Calculated properties

When CuMnPO4 (#63) is calculated with r2SCAN+U, the calculated minimum direct band gap is 2.18 eV.

When La3Cu3Sb4 (#220) is calculated with HSE, the calculated minimum direct band gap is 0.57 eV and the calculated band gap including spin-orbit coupling is 0.41 eV.

When Mg3ZnO4 (P4/mmm) is calculated with HSE, the calculated minimum direct band gap is 5.38 eV, the D_calc is 4.46 g/cm³ and the signed distance to the hull of all other phases (positive above) is 32 meV atom⁻¹.

When Y4Al3Cr3F30 (R-3) is calculated with HSE, the calculated minimum direct band gap is 5.56 eV.

When In4GeTe3Se (#205) is calculated with HSE, the calculated minimum direct band gap is 1.28 eV.

When Mg2CdSe3 (#164) is calculated with HSE, the calculated minimum direct band gap is 2.49 eV.

We ran HSE on Ba3Sc2Te2O12 (#187) and found that its calculated minimum direct band gap is 3.92 eV.

We ran HSE on LiAgBeSiS4 (#82) and found that its calculated minimum direct band gap is 4.11 eV.

When Ba2SiS3F2 (#62) is calculated with HSE, the calculated minimum direct band gap is 4.58 eV.

When Sr2In2S3 (#199) is calculated with HSE, the calculated minimum direct band gap is 0.76 eV.

When Ca2AlTaO6 (R3) is calculated with HSE, the calculated minimum direct band gap is 6.20 eV and the calculated band gap including spin-orbit coupling is 6.10 eV.

When HgSc2S4 (#227) is calculated with HSE, the calculated minimum direct band gap is 1.12 eV.

When Sr3Sn2Se2S3 (#166) is calculated with HSE, the calculated minimum direct band gap is 1.26 eV and the calculated band gap including spin-orbit coupling is 1.22 eV.

When Sr2PaN3 (#70) is calculated with HSE, the calculated minimum direct band gap is 2.35 eV and the calculated band gap including spin-orbit coupling is 2.18 eV.

We ran HSE on spinel CdAl2S4 (Fd-3m) and found that its calculated minimum direct band gap is 3.54 eV and its calculated band gap including spin-orbit coupling is 3.49 eV. Experiment gives CdAl2S4 (tetragonal, I-4) a band gap of 4.2 eV (approximate).

We ran HSE on BiCuMo3O12 (#14) and found that its calculated minimum direct band gap is 1.73 eV.

When Li2Mg3ZrO6 (Fddd) is calculated with HSE, the calculated minimum direct band gap is 6.41 eV, the calculated band gap including spin-orbit coupling is 6.39 eV, the D_calc is 3.92 g/cm³ and the signed distance to the hull of all other phases (positive above) is 35 meV atom⁻¹.

We ran HSE on LuNbO4 (#12) and found that its calculated minimum direct band gap is 5.35 eV.

We ran HSE on MnZr3Se7 (#147) and found that its calculated minimum direct band gap is 1.41 eV.

When Li2SiTeSe2 (#36) is calculated with HSE, the calculated minimum direct band gap is 2.97 eV and the calculated band gap including spin-orbit coupling is 2.68 eV.

We ran HSE on ZnIBr (#59) and found that its calculated minimum direct band gap is 3.21 eV and its calculated band gap including spin-orbit coupling is 3.05 eV.

When TlLaS2 (#166) is calculated with HSE, the calculated minimum direct band gap is 3.19 eV and the calculated band gap including spin-orbit coupling is 2.57 eV.

When wurtzite BeTe is calculated with HSE, the calculated minimum direct band gap is 3.55 eV, the calculated band gap including spin-orbit coupling is 2.56 eV, the D_calc is 5.08 g/cm³ and the signed distance to the hull of all other phases (positive above) is 6 meV atom⁻¹. Measurements on BeTe (F-43m) find a smallest direct gap of 4.1 eV (298 K) and a band gap of 2.8 eV. Measurements on BeTe (zincblende, F-43m) find a density of 5.09 g/cm³ (calculated (X-ray) density).

We ran HSE on Sr3Ga2O6 (#139) and found that its calculated minimum direct band gap is 3.62 eV.

When GdYBiSc3O6(O2)3 (#1) is calculated with HSE, the calculated minimum direct band gap is 4.54 eV.

When CdF2·2H2O (#119) is calculated with HSE, the calculated minimum direct band gap is 6.20 eV.

When Zn4O(SeO4)3 (F-43c) is calculated with HSE, the calculated minimum direct band gap is 5.54 eV, the calculated band gap including spin-orbit coupling is 5.48 eV, the D_calc is 2.47 g/cm³ and the signed distance to the hull of all other phases (positive above) is 14 meV atom⁻¹.

When In2ThSe3 (#12) is calculated with HSE, the calculated minimum direct band gap is 1.81 eV and the calculated band gap including spin-orbit coupling is 1.61 eV.

We ran HSE on Cd3MoN4 (#121) and found that its calculated minimum direct band gap is 2.81 eV and its calculated band gap including spin-orbit coupling is 2.19 eV.

We ran HSE on ZnTiO3 (#74) and found that its calculated minimum direct band gap is 4.06 eV. In experiments on ZnTiO3 (R-3), the band gap is 3.1 eV.

We ran HSE06+D3 on CdIn2SnN4 (#121) and found that its calculated minimum direct band gap is 0.63 eV, its calculated band gap including spin-orbit coupling is 0.63 eV, its D_calc is 7.11 g/cm³ and its signed distance to the hull of all other phases (positive above) is 110 meV atom⁻¹.

We ran HSE on La11Ni8Sb11 (#5) and found that its calculated minimum direct band gap is 0.36 eV and its calculated band gap including spin-orbit coupling is 0.00 eV.